With HSE06 ΔSCF on r2SCAN+rVV10 geometries, we obtain for an I atom (in H2ISi; bonded to Si) of reacted SiH2I2 (split into FH2ISi (with F from the slab, with no bond to the surface) and I (on Si)) on F-covered Si(100)-p(2×1) with all dimers doubly occupied (one F per dimer Si) (coverage 0.85 per nm²) (remark: its lab check passed, but had no case like this; other products may be lower) an E_B(I 3d5/2) (adsorbate-free surface E_vac = 0, calibrated to one experimental line) of 626.04 eV.